Computed values

When atomic H adsorbed on Ru(0001) precovered with 1.9 dmbd per nm² (1.59 nm² cell, dmbd: 2,3-dimethylbutadiene) is calculated with rev-vdW-DF2, the shortest H–Ru bond length between adsorbate and surface is 1.90 angstrom. When the surface reaction Al(CH$_{3}$CH(CH$_{2}$)CH$_{3}$)Cl(ads) → AlCl(ads) + CH$_{3}$CH(CH$_{2}$)CH$_{3}$(ads) on Al-terminated γ-TiAl(110) is calculated with r2SCAN+rVV10//rev-vdW-DF2 (remark: the same calculation in rev-vdW-DF2 missed its lab check; the slab's lower magnetic state isn't used; the top lies below the separated reactants or products), the forward activation barrier from the adsorbed reactant is 0.41 eV. We ran r2SCAN on the 78 O atoms in amorphous In-Zn oxide (In:Zn = 1:5) (defect-free, quenched sample 2) (remark: not checked against measurements; a learned potential made the glass) and found that its standard deviation of the initial-state O 1s core-level shift across atoms is 0.33 eV, its minimum initial-state ΔBE(O 1s) referenced to the average BE is -0.77 eV and its max. initial-state O 1s BE shift (vs. the mean of these O atoms) is 0.79 eV. When an Ag(110) substrate with a pseudomorphic Pd coating is calculated with r2SCAN+rVV10 (remark: this method missed its lab check on wetting), the mean adatom binding energy in the first ML, gas-phase atom reference (positive = bound) is 4.17 eV and the energy per film atom to move the first monolayer from on top of the substrate to just below its top layer is -0.37 eV. We ran r2SCAN+rVV10 on AlN(10-10), with one OH on each top Al and one H on each top N, after adsorbing 6.5 HF per nm² (0.93 nm² surface cell) (remark: a rebuilt layer, which a real surface needn't reach; the starting surface has a lower form) and found that its mean net atomic charge (Bader) before modification, surface Al that gains 2 added F neighbors is 2.52 e, its mean atoms-in-molecules (AIM) Bader charge after the modification for surface Al having 2 added F in its coordination shell is 2.57 e, its avg. Al-N back bond length, surface before modification, intact bonds, surface Al with 2 added F is 1.891 angstrom and its mean bond distance from surface Al carrying 2 added F to its back-bonded N neighbors, intact bonds, after modification is 1.971 angstrom. When the aqueous equilibrium [Ti(OH)4(H2O)2] + C4H7NO4 ⇌ [Ti(C4H5NO4)(OH)2(H2O)] + 3 H2O (ligand, in any protonation state: iminodiacetate) is calculated with PBE0-D3(BJ)/SMD//B3LYP-D4 with no outer waters (remark: not checked against measurements, and ωB97M-V/SMD's mean absolute error on binding constants is 8.1 log units), the log K$_{eq}$ at 25 °C is 15.5. When an O atom (bonded to 1 In and 2 Ga; 3.62 Å from the defect) at interstitial H (charge +1; as a hydroxyl; nearest metals Ga at 2.3 Å, Ga at 2.4 Å, Ga at 2.5 Å, In at 3.1 Å and In at 3.2 Å) in amorphous InGaO_x (In/Ga = 1/5) is calculated with r2SCAN (remark: such values missed their lab check; a learned potential made the glass), the nuclear quadrupole coupling constant C_Q of ¹⁷O is 5.62 MHz and the asymmetry parameter η of the electric field gradient tensor is 0.64. When an isolated pair of neutral Cl and Re atoms (lowest electronic state found, head-on collision, by centre-of-mass energy) is calculated with scalar-relativistic ωB97M-V (remark: not checked against measurements), the r$_{min}$(E = 300 eV) is 0.828 angstrom, the r$_{min}$(E = 1000 eV) is 0.592 angstrom and the r$_{min}$(E = 3000 eV) is 0.4191 angstrom. We ran PBEsol on the band of the symmetric C-H stretch of CH3 bonded to Si (3 modes per cell) at the reacting site after the step O-H* + SiMe3(NMe2) → O-SiMe3* + HNMe2 on (2×1)-reconstructed Ge(100) surface with each dimer capped by one OH and one H and all OH on the same side of the row (cell area 1.3 nm²) (remark: the product may have lower forms) and found that its harmonic vibrational frequency (intensity-weighted average) is 2942 cm⁻¹. We ran B3LYP-D4/C-PCM on the third intermediate in the aqueous cleavage of the Si-O bond of SiF3-OSi(OH)3 (a cluster model of SiO2) by acid hydrolysis with H3O⁺ (3 further explicit waters, etchant at 1 mol/L, associative path; at this point: adduct) and found that its length of the Si–O bond to the leaving group is 1.905 angstrom. When the titanium-hydrogen pair ($\mathrm{Ti_{Hf}}$–$\mathrm{H_{i}}$) in monoclinic HfO$_{2}$ (P2$_{1}$/c) (charge 0, spin 1/2, about C1 symmetry, nucleus: O with 1 H at 1.80 Å, 2 Hf at 2.05 to 2.11 Å and 1 Ti at 2.09 Å, 2.09 Å from the atom with the most spin) is calculated with DD-PBE0 on HSE06 geometries, the ¹⁷O A$_{iso}$ is 3.27 MHz, the ¹⁷O axial hyperfine parameter b with A∥ = a + 2b is -1.83 MHz, the nuclear quadrupole coupling constant of ¹⁷O is -1.05 MHz and the N↑ − N↓ in the atom's Voronoi cell is 0.013 electrons. When monoclinic (P21/c) Hf0.5Zr0.5O2 with Sc on 6.25% of the cation sites, compensating vacancies on 1.56% of the O sites and uncompensated vacancies on 1.56% of the O sites (stress-free, one quasi-random Hf15Zr15Sc2O62 cell) is calculated with HSE06 on r2SCAN+rVV10 geometries (remark: not checked against measurements), the calculated band gap E$_{g}$ (counting any defect levels) is 2.26 eV. We ran PBEsol ΔSCF on r2SCAN+rVV10 geometries on a Si atom (bonded to 3 H and N; Si-N 1.74 Å) of intact adsorbed trisilylamine on bare a-InGaZnO$_{4}$ (at a coverage of 0.86/nm²) (remark: not checked against measurements; one small patch, and a learned potential made the glass; at best metastable, as a reacted form is lower) and found that its Si 2p3/2 XPS chemical shift vs. the Si atom bonded to 3 H and N in the free SiH$_{3}$(NSi$_{2}$H$_{6}$) molecule is -0.27 eV. We ran ωB97M-V//PBE0-D3(BJ) on gaseous [Mo(NH2)5]2 (remark: spin-contaminated; a ground state's spin is unsure) and found that its ground-state multiplicity is 1. We ran optB88-vdW//rev-vdW-DF2 on cyclo[CH2CH2CH2CH2CH2CH2] adsorbed on Ru/Si-terminated CsCl-type RuSi(110) (remark: the same calculation in rev-vdW-DF2 missed its lab check on binding energies) and found that its Gibbs free energy change on adsorption (harmonic) at 200 °C and 10 Pa is 0.47 eV, its Gibbs free energy change on adsorption (harmonic) at 300 °C and 10 Pa is 0.70 eV and its Gibbs free energy change on adsorption (harmonic) at 400 °C and 10 Pa is 0.93 eV. We ran r2SCAN on Cr on Rh's site at the top of the slip by 1/6[11-2] on (111) in Rh (Fm-3m) (remark: not checked against measurements) and found that its segregation energy at the site closest to the fault plane (negative = bound) is 0.032 eV, its segregation energy at the lowest-energy site near the fault (negative = bound) is -0.077 eV and its change in fault energy per 1% of sites, estimated for a dilute random solid solution is -2.1 mJ/m².